Cu3Al in P63/mmc, neutral Al-on-Cu antisite, 24-atom cell, Al-rich by r²SCAN -> defect formation energy -0.39 eV
PtAs in No. 164, neutral platinum vacancy (VPt), supercell size: 36 atoms, chemical potential limit: As-rich by N12 (remark: doubtful: it includes the strain energy of another functional's geometry) -> defect formation energy 1.73 eV
Y4Ru3Rh in No. 123, neutral rhodium vacancy (VRh), 32-atom supercell, referenced to the pure elements by SevenNet-l3i5 (machine-learned potential) -> defect formation energy 1.51 eV
Ca2RhPd in No. 225, neutral hydrogen in an interstitial position (H(i)), 32-atom supercell, referenced to the pure elements by PET-OMat-S (machine-learned potential) -> defect formation energy -0.67 eV
MnGaAl in P42/mmc, neutral H interstitial, 24-atom cell, from the pure elements by GGA-PBEsol -> defect formation energy 0.09 eV
La3Pd4 in No. 148, neutral palladium vacancy (VPd) (site 1 of 3), supercell size: 28 atoms, chemical potential limit: Pd-rich by HSE (remark: doubtful: it includes the strain energy of another functional's geometry) -> defect formation energy 1.69 eV
RuNiCu8Al2 in P3m1, neutral Al vacancy (next to 8 Cu), 36-atom cell, from the pure elements by PET-OMat-S (machine-learned potential) -> defect formation energy 1.50 eV
In5Se8 in No. 119, neutral selenium vacancy (VSe) (3-fold site), supercell size: 26 atoms, chemical potential limit: Se-rich by DFT-LDA (remark: doubtful: it includes the strain energy of another functional's geometry) -> defect formation energy -0.37 eV
Ni5Cu7 in Pmm2, neutral Ni vacancy (site 2 of 5), 48-atom cell, Ni-rich by GGA-PBEsol -> defect formation energy 1.32 eV
YRhGa in No. 62, neutral rhodium vacancy (VRh), 24-atom supercell, referenced to the pure elements by PET-MAD-S 1.6 (machine-learned potential) -> defect formation energy 2.08 eV
Si4C3Ge in No. 31, neutral silicon vacancy (VSi) (next to 3 C), 32-atom supercell, referenced to the pure elements by r²SCAN+SOC (remark: doubtful: it includes the strain energy of another functional's geometry) -> defect formation energy 1.02 eV
K2Li2PbO4 in C2/m, neutral Li vacancy, 27-atom cell, from the pure elements by r²SCAN+rVV10 -> defect formation energy 4.37 eV
La3CrAl3Ge2 in No. 157, neutral chromium antisite on the aluminum site (CrAl), 27-atom supercell, referenced to the pure elements by HSE (remark: doubtful: it includes the strain energy of another functional's geometry) -> defect formation energy 1.72 eV
HfPt7 in No. 12, neutral nitrogen in an interstitial position (N(i)), supercell size: 32 atoms, chemical potential limit: Pt-rich by r²SCAN+D3(BJ)+SOC (remark: doubtful: it includes the strain energy of another functional's geometry) -> defect formation energy 2.62 eV
YScGa in No. 129, neutral gallium antisite on the scandium site (GaSc), 24-atom supercell, referenced to the pure elements by r²SCAN+SOC -> defect formation energy -0.28 eV
IrAgCu2Al4 in No. 156, neutral oxygen in an interstitial position (O(i)), 32-atom supercell, referenced to the pure elements by r²SCAN -> defect formation energy -2.48 eV
Ga6TeSe5 in No. 156, neutral gallium vacancy (VGa) (site 5 of 6), 36-atom supercell, referenced to the pure elements by r²SCAN+SOC (remark: doubtful: it includes the strain energy of another functional's geometry) -> defect formation energy 2.53 eV
Ga4N3As in No. 31, neutral gallium vacancy (VGa) (site 2 of 4), 32-atom supercell, referenced to the pure elements by SG4 (remark: doubtful: it includes the strain energy of another functional's geometry) -> defect formation energy 4.26 eV
TiSn4S9Se in No. 1, neutral sulfur vacancy (VS) (site 5 of 9), 30-atom supercell, referenced to the pure elements by HSE06+D3(BJ) (remark: doubtful: it includes the strain energy of another functional's geometry) -> defect formation energy 2.32 eV
MgCu2P2O8 in No. 5, neutral oxygen vacancy (VO) (site 2 of 4), 52-atom supercell, referenced to the pure elements by r²SCAN+D3(BJ) (remark: doubtful: it includes the strain energy of another functional's geometry) -> defect formation energy 4.17 eV
TaNb5AsP5 in P1, neutral As-on-Ta antisite, 48-atom cell, from the pure elements by r²SCAN+D3(BJ)-ATM -> defect formation energy 4.76 eV
CsUTiTe5 in No. 51, neutral cesium vacancy (VCs), 32-atom supercell, referenced to the pure elements by GGA-PBEsol -> defect formation energy 2.60 eV
YCu2As2 in No. 164, neutral arsenic vacancy (VAs), 30-atom supercell, referenced to the pure elements by MACE-MPA-0 (machine-learned potential) -> defect formation energy 1.96 eV
SnPt3SSe7 in P3m1, neutral O interstitial, 48-atom cell, from the pure elements by GGA-PBEsol (remark: doubtful: it includes the strain energy of another functional's geometry) -> defect formation energy -0.31 eV